Computed values

compound, system, method, remark, NQCC C_Q for Ga-71 [MHz]
a-In–Ga–Zn–O with cation ratio In:Ga:Zn = 3:2:1, "Ga atom (bonded to 4 O; 3.69 Å from the defect) at interstitial H (charge -1; as a hydroxyl; nearest metals In at 2.6 Å, Zn at 2.6 Å, In at 2.7 Å, Ga at 2.8 Å and Ga at 3.0 Å)", LAK on r²SCAN geometries, "such values missed their lab check; a learned potential made the glass; it may ionize in a larger cell; metals trap two of the electrons, and in HSE06 such forms are almost never as stable as charge +1", 16.1